DFT results

Task: estimate the SCAN result for CdHg$_4$SeTe$_4$ (space group P1) (remark: doubtful: it includes the strain energy of another functional's geometry).
Answer: Cd$_5$SeTe$_4$–Hg$_5$SeTe$_4$ mixing energy (I$\bar{4}$ endmembers as reference) 1.643 meV per atom